[PET-OMat-S (machine-learned potential)] tetragonal hafnia, +1.5% biaxial strain in the (110) plane: energy difference ΔE with respect to the unstrained lattice = 5.876 meV/atom, mean in-plane stress σ∥ (positive = tensile) = 5.311 GPa
[PBE+D3(BJ)] sodium hydrogen difluoride (NaHF2) (R-3m, #166), -2.4% uniaxial strain along [0001]: energy difference ΔE with respect to the unstrained lattice = 1.554 meV/atom, uniaxial stress σ (positive in tension) = -1.632 GPa
[PET-MAD-S 1.6 (machine-learned potential)] Ti3AlC2 (P63/mmc), -0.5% biaxial strain in the (0001) plane: energy difference ΔE with respect to the unstrained lattice = 0.710 meV/atom, mean in-plane stress σ∥ (positive = tensile) = -1.786 GPa
[DFT-PBE] CaMg4Y (P-6m2), +1.6% biaxial strain in the (0001) plane (remark: doubtful: it includes the strain energy of another functional's geometry): energy difference ΔE with respect to the unstrained lattice = -0.313 meV/atom
[DFT-PBE] Mo2SSe3, sheet, +1.5% uniaxial strain along a shortest lattice vector: energy difference ΔE with respect to the unstrained lattice = 2.258 meV/atom, in-plane uniaxial stress (+ tensile, − compressive) = 1.506 N/m
[MACE-MPA-0 (machine-learned potential)] 24R-silicon carbide (R3m, #160), -0.75% biaxial strain in the (0001) plane: energy difference ΔE with respect to the unstrained lattice = 2.136 meV/atom, mean in-plane stress σ∥ (positive = tensile) = -4.365 GPa
[DFT-PBEsol] In5PAs4 (I-4), -1% biaxial strain in the (001) plane: energy difference ΔE with respect to the unstrained lattice = 1.313 meV/atom, mean in-plane stress σ∥ (positive = tensile) = -0.779 GPa
[rVV10] Sn5Ge3O8 (Imm2), +2.25% biaxial strain in the (001) plane, other dimensions held: energy difference ΔE with respect to the unstrained lattice = 9.347 meV/atom, mean in-plane stress σ∥ (positive = tensile) = 3.614 GPa
[PET-OMat-S (machine-learned potential)] Na2MnNiO4 (I-4m2, #119), -1.6% biaxial strain in the (100) plane: energy difference ΔE with respect to the unstrained lattice = 3.597 meV/atom, mean in-plane stress σ∥ (positive = tensile) = -3.575 GPa
[SevenNet-l3i5 (machine-learned potential)] ordered MnHf0.5Ti0.5O3 (R3, #146), -1% biaxial strain in the (0001) plane: energy difference ΔE with respect to the unstrained lattice = 2.232 meV/atom, mean in-plane stress σ∥ (positive = tensile) = -3.064 GPa
[PET-OMAD-S (machine-learned potential)] ordered Hf0.5Zr0.25Ti0.25O2 (I-42m, #121), +0.8% uniaxial strain along [100]: energy difference ΔE with respect to the unstrained lattice = 0.605 meV/atom, uniaxial stress σ (positive in tension) = 2.278 GPa
[PET-MAD-S 1.6 (machine-learned potential)] laffittite (AgHgAsS3), -3% biaxial strain in the (001) plane: energy difference ΔE with respect to the unstrained lattice = 8.349 meV/atom, mean in-plane stress σ∥ (positive = tensile) = -2.001 GPa
[PET-MAD-S 1.6 (machine-learned potential)] HfZr2Ta3N6 (Pmm2, #25), +1% biaxial strain in the (010) plane, other dimensions held: energy difference ΔE with respect to the unstrained lattice = 4.303 meV/atom, mean in-plane stress σ∥ (positive = tensile) = 5.946 GPa
[EAM (force field)] CuZr (Pm-3m, #221), +3% biaxial strain in the (111) plane: energy difference ΔE with respect to the unstrained lattice = 20.83 meV/atom, mean in-plane stress σ∥ (positive = tensile) = 6.232 GPa
[MACE-MPA-0+D3(BJ) (machine-learned potential)] Sc5GaN6 (P4/mmm), -1% biaxial strain in the (001) plane: energy difference ΔE with respect to the unstrained lattice = 2.983 meV/atom, mean in-plane stress σ∥ (positive = tensile) = -4.465 GPa
[PBEsol+SOC] ordered Cd0.5Hg0.5Se0.5Te0.5 (Pmm2, #25), -2% biaxial strain in the (001) plane: energy difference ΔE with respect to the unstrained lattice = 3.476 meV/atom, mean in-plane stress σ∥ (positive = tensile) = -0.862 GPa
[GFN1-xTB (tight binding)] Ge7Si5 (P3m1, #156), -1.5% biaxial strain in the (10-10) plane: energy difference ΔE with respect to the unstrained lattice = 4.753 meV/atom, mean in-plane stress σ∥ (positive = tensile) = -2.176 GPa
[DFT (LDA)] molybdenum monocarbide (MoC) (P3m1, #156), +3% biaxial strain in the (0001) plane, other dimensions held (remark: doubtful): energy difference ΔE with respect to the unstrained lattice = 45.02 meV/atom
[MACE-MPA-0 (machine-learned potential)] ordered In0.5Ga2.5N2As (Cm, #8), -1.5% uniaxial strain along [010]: energy difference ΔE with respect to the unstrained lattice = 0.961 meV/atom, uniaxial stress σ (positive in tension) = -1.270 GPa
[DFT-PBE] ZnSn2GeO4 (Cm), +2.4% biaxial strain in the (100) plane, other dimensions held: energy difference ΔE with respect to the unstrained lattice = 6.312 meV/atom, mean in-plane stress σ∥ (positive = tensile) = 2.513 GPa
[PET-OMat-S (machine-learned potential)] ordered Cd0.875Zn0.125S0.5Te0.5 (R3m, #160), +3% uniaxial strain along [0001]: energy difference ΔE with respect to the unstrained lattice = 4.936 meV/atom, uniaxial stress σ (positive in tension) = 1.796 GPa
[PET-OMAD-S (machine-learned potential)] Pb4SnSe5 (I4/mmm, #139), -1% biaxial strain in the (001) plane: energy difference ΔE with respect to the unstrained lattice = 2.379 meV/atom, mean in-plane stress σ∥ (positive = tensile) = -1.402 GPa
[rigid-ion Morse (force field)] ordered Sn0.5Ge0.5O2 (P2_1/c, #14), +0.8% biaxial strain in the (001) plane: energy difference ΔE with respect to the unstrained lattice = 2.141 meV/atom, mean in-plane stress σ∥ (positive = tensile) = 4.207 GPa
[PBEsol+D3(BJ)] MoSTe, sheet, +2% uniaxial strain along a shortest lattice vector: energy difference ΔE with respect to the unstrained lattice = 4.281 meV/atom, in-plane uniaxial stress (+ tensile, − compressive) = 2.142 N/m
[DFT (r2SCAN)] YTaAg3Ga3 (P-4m2, #115), +1.5% biaxial strain in the (110) plane, other dimensions held: energy difference ΔE with respect to the unstrained lattice = 5.426 meV/atom, mean in-plane stress σ∥ (positive = tensile) = 3.126 GPa
[SevenNet-l3i5 (machine-learned potential)] Co6PtNi (P-6m2), +0.8% uniaxial strain along [0001]: energy difference ΔE with respect to the unstrained lattice = 0.778 meV/atom, uniaxial stress σ (positive in tension) = 2.702 GPa
[MACE-MPA-0 (machine-learned potential)] sphalerite zinc telluride, +2% biaxial strain in the (001) plane: energy difference ΔE with respect to the unstrained lattice = 3.935 meV/atom, mean in-plane stress σ∥ (positive = tensile) = 1.038 GPa
[DFT-PBE] BaMgTe2O7 (Ama2, #40), -1.5% uniaxial strain along [100]: energy difference ΔE with respect to the unstrained lattice = 1.947 meV/atom, uniaxial stress σ (positive in tension) = -2.734 GPa
[DFT-PBEsol] Hg2SSe (P3m1), -1% uniaxial strain along [0001]: energy difference ΔE with respect to the unstrained lattice = 0.547 meV/atom, uniaxial stress σ (positive in tension) = -0.621 GPa
[SevenNet-l3i5 (machine-learned potential)] Hf2S2SeTe, sheet, -1.2% biaxial strain in its plane: energy difference ΔE with respect to the unstrained lattice = 2.644 meV/atom, mean normal membrane stress (tension positive) = -0.880 N/m
[DFT (LDA)] Cu2ZnSnSe4 (I-42m), -0.8% biaxial strain in the (001) plane: energy difference ΔE with respect to the unstrained lattice = 0.690 meV/atom, mean in-plane stress σ∥ (positive = tensile) = -0.607 GPa
[PET-MAD-S 1.6 (machine-learned potential)] ordered Sn0.5Si0.5O2 (Pmn2_1, #31), +1.5% biaxial strain in the (100) plane, other dimensions held: energy difference ΔE with respect to the unstrained lattice = 7.360 meV/atom, mean in-plane stress σ∥ (positive = tensile) = 7.507 GPa